Ba1 Cr5 S8 (#12) was studied in r2SCAN meta-GGA, where its average volume per atom equals 18 Å3/atom. Within r2SCAN meta-GGA, Na3 Nb1 O4 (#12) is found to have an rms vibrational amplitude of O in the a direction at 298 K of 0.084 Å, an RMS atomic displacement (O, b axis, 298 K) of 0.082 Å and an rms displacement of O along c at 298 K of 0.084 Å. Li1 O4 P1 Sr1 (#169) was studied in r2SCAN meta-GGA (remark: signs depend on the cell's orientation), where its linear electrooptic coefficient r33 (electronic only) equals 0.54 pm/V, its linear electrooptic coefficient r51 (electronic only) equals -0.14 pm/V, its linear electrooptic coefficient r13 (electronic only) equals -0.14 pm/V and its linear electrooptic coefficient r41 (electronic only) equals 0.00 pm/V. Within r2SCAN meta-GGA, Na6 P4 W1 (#186) is found to have a refractive index for light polarized perpendicular to the c axis of 2.341 and a n (E ∥ c) of 2.467. Conduction electrons in chalcopyrite AgGaSe2 was studied in r²SCAN with spin–orbit coupling, where its peak thermoelectric power factor per relaxation time at 300 K equals 1.2 ×10¹⁰ W/(m K² s), its peak thermoelectric power factor per relaxation time at 600 K equals 3.4 ×10¹⁰ W/(m K² s) and its peak thermoelectric power factor per relaxation time at 900 K equals 6.1 ×10¹⁰ W/(m K² s). Within HSE06 with spin–orbit coupling, Ag2 Cd1 S3 Si1 Te1 (#8) is found to have an intrinsic S(900 K) along the σ_max axis of -216 μV K⁻¹, a 900 K undoped thermopower along the axis of second-highest σ of -737 μV K⁻¹ and an undoped Seebeck coefficient along the third-best conducting direction at 900 K of -692 μV K⁻¹. Within HSE06 with spin–orbit coupling, holes in F1 H1 O1 Zn1 (#62) is found to have a thermopower at 900 K for a doping level of 1e+18 cm⁻³ of 770 μV K⁻¹, a thermopower at 900 K for a doping level of 1e+19 cm⁻³ of 572 μV K⁻¹, a thermopower at 900 K for a doping level of 1e+20 cm⁻³ of 374 μV K⁻¹ and a thermopower at 900 K for a doping level of 1e+21 cm⁻³ of 180 μV K⁻¹. Si1 Ti1 (#63) was studied in r2SCAN meta-GGA, where its ωp equals 3.1 eV, its rms Fermi velocity √⟨v_F²⟩ equals 0.42 ×10⁶ m/s, its logarithmic moment ωln of the Eliashberg function equals 29 meV, its coupling-weighted RMS phonon energy equals 34 meV, its EPC constant λ × second moment of the phonon energy ⟨ω²⟩ equals 180 meV² and its energy below which phonons contribute 50% of the EPC constant λ equals 29 meV. RbHSeO4 (P212121) was studied in r2SCAN meta-GGA, where its mean phonon frequency ⟨ω⟩ for Rb atoms equals 75 1/cm, its mean phonon frequency ⟨ω⟩ for H atoms equals 1566 1/cm, its mean phonon frequency ⟨ω⟩ for Se atoms equals 317 1/cm and its mean phonon frequency ⟨ω⟩ for O atoms equals 429 1/cm. Within HSE06 hybrid DFT, the Sc 2p3/2 photoelectron line of Ba1 Cu1 Sc1 Se3 (#63) is found to have a VBM-referenced binding energy (BE) of 399.87 eV. Within r²SCAN+rVV10, Cd1 Hg1 S2 (#31) (at 300 K) is found to have an ω at 50% κph accumulation (100 nm grains) of 56 1/cm and an ω at 90% κph accumulation (100 nm grains) of 117 1/cm. Al1 Mn1 S7 Y3 (#173) (at 600 K) was studied in r2SCAN meta-GGA, where its ω at 50% κph accumulation (100 nm grains) equals 45 1/cm and its ω at 90% κph accumulation (100 nm grains) equals 120 1/cm.